Simulation summary

scalar-relativistic r2SCAN predicts that an isolated pair of neutral Os and Hg atoms (lowest electronic state found) has an energy of the next electron configuration found above the lowest at 1.1 Å separation of 0.46 eV, an energy of the next electron configuration found above the lowest at 1.2 Å separation of 0.84 eV, an energy of the next electron configuration found above the lowest at 1.3 Å separation of 0.72 eV, an energy of the next electron configuration found above the lowest at 1.4 Å separation of 0.50 eV, an energy of the next electron configuration found above the lowest at 1.5 Å separation of 0.30 eV and an energy of the next electron configuration found above the lowest at 1.8 Å separation of 0.10 eV.